Calculated properties

## Al3Au5 in P4/mmm, #123
PBEsol results
bulk modulus: 151 GPa

## Sn3Sc2LuO6 in C2/m, #12
PBEsol results
bulk modulus: 123 GPa

## Al2CuNiRu in I4mm, #107
PBEsol results
bulk modulus: 185 GPa

## Ti4N2PAs in P-6m2, #187
PBEsol results
bulk modulus: 204 GPa